Simulation summary

GaO(010) slab (space group Immm, No. 71), film thickness 9.9 Å; HSE; ionization potential 5.80 eV